First-principles data

| compound | system | method | remark | result |
|---|---|---|---|---|
| Co at the Σ5 (310)[001] symmetric tilt grain boundary in fcc Cu | one solute atom per 0.81 nm² | GGA-PBEsol | only its sign in r2SCAN was checked against measurements | Rice-Wang change in the work of separation per solute atom (negative if embrittling) (solute left where the cleavage finds it) 0.30 eV |
| the gas-phase reaction [Ga(NEtMe)3]2 → 2 Ga(NEtMe)3 | - | a collision-limit estimate on PBE0-D3(BJ) | not checked against measurements | log10 of an upper bound on the high-pressure rate constant in s⁻¹ (200 °C) 4.3; log10 of an upper bound on the high-pressure rate constant in s⁻¹ (300 °C) 7.4; log10 of an upper bound on the high-pressure rate constant in s⁻¹ (400 °C) 9.5 |